First-principles data

NiTiBaAs$_{2}$ (#119), neutral Ni$_\text{Ti}$, 25-atom cell by DFT-HSE06 (remark: doubtful) -> total spin magnetic moment of the cell 4 Bohr magnetons
Ga$_{2}$In$_{5}$P$_{3}$As$_{4}$ (#8), neutral Va$_\text{In}$ (site 2 of 5), 42-atom cell by DFT-r2SCAN (remark: doubtful: the moment doesn't fit the electron count, so bands are partly filled on this k-mesh) -> total spin magnetic moment of the cell 0.777 Bohr magnetons, max. atomic spin moment m$_{s}$ 0.249 Bohr magnetons
CdRb$_{2}$Se$_{2}$O$_{6}$ (#166), Sb$_\text{Se}$, 1 in 6 by DFT-PBEsol -> total spin magnetic moment of the cell 1 Bohr magnetons, max. atomic spin moment m$_{s}$ 0.176 Bohr magnetons
RuLaBa$_{2}$O$_{6}$ (#2), Zr$_\text{Ru}$, 1 in 4 by DFT-PBEsol (remark: not the ground state) -> total spin magnetic moment of the cell 8 Bohr magnetons, max. atomic spin moment m$_{s}$ 1.456 Bohr magnetons